an unsupported 6-cation-layer ZrO2 (001) slab cleaved from the monoclinic P21/c phase ((2×1) surface supercell, unpassivated, 1 Ba_Zr + 1 V_O per 54 Å², dopants in the central layers) was studied in r2SCAN on r2SCAN+rVV10 geometries (remark: not checked against measurements; the doped film is only metastable), where its solution energy (taking up rock-salt BaO and giving off monoclinic ZrO2) equals 1.456 eV per Ba and its magnitude of the change on doping in the vacuum-level step equals 0.63 eV.